Simulation summary

Formula & Symmetry & System & Functional & Remark & Result \\
\hline
Cd$_3$Te$_2$S & Cc & - & r2SCAN meta-GGA & - & volume 32 Å³/atom \\
Sc$_3$AlO$_6$ (scandium aluminum oxide) & R$\bar{3}$ & - & evGW0 from r2SCAN & - & least direct gap by evGW0 7.78 eV \\
TiN(100) deposited on Bi$_2$Se$_3$(0001) & - & - & r2SCAN+rVV10 & this method failed a lab check: work of separation & work of separation 0.663 J/m² \\
Cu$_3$Al(100) deposited on CoF$_2$(100) & - & - & r2SCAN+rVV10 & - & shortest distance across 1.77 Å; interface dipole -0.857 eV \\
MgO(100)/Ag$_3$PO$_4$(100) junction & - & - & r2SCAN+rVV10 with HSE06 band edges & - & valence offset (film less substrate) 0.111 eV; conduction offset (film less substrate) 5.03 eV \\
cubic GeTe(100)/Cu$_2$HgSiTe$_4$(001) junction & - & - & r2SCAN+rVV10 with HSE06 band edges & - & valence offset (film less substrate) 0.315 eV; conduction offset (film less substrate) -0.0973 eV \\
CdTe(100) deposited on Li$_2$AgSb(100), lattice match 3 & - & - & r2SCAN+rVV10 & - & work of separation 1.17 J/m²; shortest distance across 2.85 Å; interface dipole 0.641 eV \\
Nb$_5$Se$_4$(100) deposited on CuGaS$_2$(103) & - & - & r2SCAN+rVV10 & this method failed a lab check: work of separation & work of separation 0.721 J/m² \\
monoclinic MoO$_2$(10$\bar{1}$)/AlGaAs$_2$(100) [zincblende (110)] stack & - & - & r2SCAN+rVV10 with HSE06 band edges & this method failed a lab check: a barrier's change between two metals on one substrate & electron barrier 1.32 eV; hole barrier 0.432 eV \\
CdI$_2$/HfNBr vdW heterojunction & - & - & r2SCAN+rVV10 with HSE06 band edges & - & electron barrier from the lower sheet into the upper 0.484 eV \\
Td-WTe$_2$–monolayer ZrSe$_2$ interface & - & - & r2SCAN+rVV10 with HSE06 band edges & this method failed a lab check: a barrier's change between two contacts, against spectra & electron barrier 0.223 eV; hole barrier 0.819 eV \\
Nd$_2$O$_2$S(0001)/InGaO$_3$(0001) junction & - & - & r2SCAN+rVV10 with HSE06 band edges & 4f levels left out & valence offset (film less substrate) 1.34 eV; conduction offset (film less substrate) 1.94 eV \\
SnSe(100) (Pnma) deposited on GaAs(111)A, lattice match 2 & - & - & r2SCAN+rVV10 & - & work of separation 0.514 J/m²; shortest distance across 2.62 Å; interface dipole 0.0491 eV \\
PbSe(100)/BaCeO$_3$(010) junction & - & - & r2SCAN+rVV10 with HSE06 band edges & - & valence offset (film less substrate) 2.07 eV; conduction offset (film less substrate) -1.52 eV \\
Pm-3m RuAl(110) on Pnnm In4Te3(010) & - & - & r2SCAN+rVV10 & this method failed a lab check: work of separation & work of separation 1.12 J/m² \\
RuSe$_2$(100) deposited on BaSnO$_3$(100) & - & - & r2SCAN+rVV10 & - & work of separation 0.838 J/m²; shortest distance across 2.73 Å; interface dipole -0.743 eV \\
TiC(100) deposited on CaS(100) & - & - & r2SCAN+rVV10 & this method failed a lab check: work of separation & work of separation 0.550 J/m² \\
CuZn2AlSe4 & I-42m & (001) surface & r2SCAN+rVV10 & - & surface energy 0.7 J/m2 \\
Fm-3m LaSe(100) on P63/m Si3N4(10-10) & - & - & r2SCAN+rVV10 & this method failed a lab check: work of separation & work of separation 2.12 J/m² \\
ScN(100)/CsHgF$_3$(100) junction & - & - & r2SCAN+rVV10 with HSE06 band edges & - & valence offset (film less substrate) 2.08 eV; conduction offset (film less substrate) 0.670 eV \\
In0.25Ga0.75As0.1875Sb0.8125/Al0.0625Ga0.9375Sb on GaSb(001) & - & - & HSE06 + spin-orbit coupling & - & electron barrier from the first layer into the second 0.314 eV; hole barrier from the first layer into the second -0.00927 eV; computed first layer's gap 0.335 eV; computed second layer's gap 0.640 eV \\
Na(100) deposited on YPd$_3$(111), lattice match 4 & - & - & r2SCAN+rVV10 & - & work of separation 1.39 J/m²; shortest distance across 2.77 Å; contact potential -1.48 eV \\
R-3m KPrS2(10-14) on Fd-3m Si(110), fit 2 & - & - & r2SCAN+rVV10 & - & work of separation 0.791 J/m²; shortest distance across 2.25 Å; interface dipole -1.91 eV \\
WB$_2$(10$\bar{1}$2)/Ba$_2$SnO$_4$(001) stack & - & - & r2SCAN+rVV10 with HSE06 band edges & this method failed a lab check: a barrier's change between two metals on one substrate & electron barrier 1.20 eV; hole barrier 3.22 eV \\
InGaP$_2$(100) [zincblende (110)]/SrSe(100) junction & - & - & r2SCAN+rVV10 with HSE06 band edges & - & valence offset (film less substrate) 0.769 eV; conduction offset (film less substrate) -0.390 eV \\
V$_2$AlC(10$\bar{1}$0)/AlWO$_4$(20$\bar{1}$) stack & - & - & r2SCAN+rVV10 with HSE06 band edges & this method failed a lab check: a barrier's change between two metals on one substrate & electron barrier 0.315 eV; hole barrier 2.01 eV \\
BaI$_2$(100)/BaO(100) junction & - & - & r2SCAN+rVV10 with HSE06 band edges & - & valence offset (film less substrate) -2.64 eV; conduction offset (film less substrate) -1.97 eV \\
CuSbS$_2$(001)/As$_2$Te$_3$(001) junction & - & - & r2SCAN+rVV10 with HSE06 band edges & - & valence offset (film less substrate) -0.354 eV; conduction offset (film less substrate) 0.620 eV \\
YPd$_3$(100) deposited on NiO(100) & - & - & r2SCAN+rVV10 & this method failed a lab check: work of separation & work of separation 2.26 J/m² \\
Sb$_2$Se$_3$(100)/Hg$_2$GeSe$_4$(001) junction & - & - & r2SCAN+rVV10 with HSE06 band edges & - & valence offset (film less substrate) -0.0291 eV; conduction offset (film less substrate) 0.191 eV \\
TiW(111) [bcc (111)] deposited on TiAl$_3$(001) & - & - & r2SCAN+rVV10 & - & work of separation 4.12 J/m²; shortest distance across 2.51 Å; contact potential 0.124 eV \\
tetragonal MoO$_2$(100)/BaCO$_3$(001) stack & - & - & r2SCAN+rVV10 with HSE06 band edges & this method failed a lab check: a barrier's change between two metals on one substrate & electron barrier 5.24 eV; hole barrier 1.03 eV \\